Within WC, hexagonal Li3P (space group P63/mmc) (+1.5% biaxial strain in the (11-20) plane, other dimensions held) is found to have an electron effective mass of 0.30 m_0.
LaScO3 (lanthanum scandate) (space group P-6m2) was studied in GGA-PBEsol, where its electron effective mass equals 0.52 m_0.
ordered In0.5Ga0.5N (space group R-3m) was studied in WC, where its electron effective mass equals 0.28 m_0.
As measured, unstrained ZnS (zincblende, F-43m) has an electron mass of 0.34 m_e (average mass at zone centre). Within PBE+D3, zinc-blende ZnS (space group F-43m) (-1% uniaxial strain parallel to [110]) is found to have an electron effective mass of 0.18 m_0.
Within rSCAN, Li2CN2 (space group I4/mmm) (at 9 GPa) is found to have an electron effective mass of 0.66 m_0.
Within TASK, the scandium aluminum nitride Sc2AlN3 (space group I4/mmm) (uniaxial strain ∥ [001]: +4.5%, transverse dimensions constant) is found to have an electron effective mass of 0.29 m_0.
In experiments on unstrained ZnO (P63mc), the electron mass is 0.26 m_e. zinc-blende ZnO (-2% (001) biaxial strain) was studied in r²SCAN, where its electron effective mass equals 0.18 m_0.
Within PBE+D3(BJ), wurtzite AlN (space group P63mc) (+1% biaxial strain in the (0001) plane) is found to have an electron effective mass of 0.30 m_0.
AlBN2 (space group R3m) (under biaxial strain of +3% in the (0001) plane, other dimensions fixed) was studied in GGA-PBEsol, where its electron effective mass equals 0.40 m_0.
antifluorite lithium selenide (+0.5% (001) biaxial strain) was studied in GGA-PBEsol (remark: doubtful), where its electron effective mass equals 0.37 m_0.
Within MS2, ordered Cd0.5Zn0.5Se (space group P-4m2) is found to have an electron effective mass of 0.10 m_0.
tetragonal PbTiO3 (space group P4mm) was studied in GLLB-SC (remark: doubtful), where its electron effective mass equals 1.06 m_0.
GaAl2P2As (space group I-4m2) was studied in r²SCAN (remark: doubtful), where its electron effective mass equals 0.35 m_0.
RbS3Cl (space group R3m) was studied in r²SCAN (remark: doubtful), where its electron effective mass equals 2.82 m_0.
Within AM05, Mg2GeO4 (space group Fd-3m) (+0.75% biaxial strain in the (001) plane) is found to have an electron effective mass of 0.31 m_0.
In2AlSb3 (space group Imm2) was studied in GGA-PBEsol (remark: doubtful: the gap is so narrow that the bands may be inverted), where its electron effective mass equals 0.02 m_0.